OH-terminated α-cristobalite SiO2(101), 4.9 single SiOH/nm², reaction O-AlMe2* + H2O + H2O → O-AlMe(OH)* + CH4 + H2O (co-reactant's ligand exchange; following O-H* + AlMe3 → O-AlMe2* + CH4; the grafted Al is bonded to one O and one OH of the surface), in-plane supercell area 1.63 nm²; rev-vdW-DF2//r2SCAN+rVV10 (remark: not checked against measurements; other bonds change too); coadsorption energy of the two molecules prior to reaction (negative when bound): -1.39 eV